Calculated properties

amorphous TiO2 network, reaction Ti-O + CH3OH → Ti-OCH3 + H-O of one molecule with one Ti-O bond, TS for attack on Ti at one typical site: 1.96 Å bond, Ti with 6 O neighbors, leaving O with 3 Ti neighbors, angles to the bond 99° and 102° by r²SCAN+rVV10 (remark: a learned potential made the glass; other bonds change too; the attacked bond doesn't fully break) => Bader charge on the attacked Ti atom 2.30 e, AIM charge on the departing oxygen atom -1.30 e, QTAIM charge of the molecule's O atom -1.14 e, Bader charge q(H) of the transferred atom 0.66 e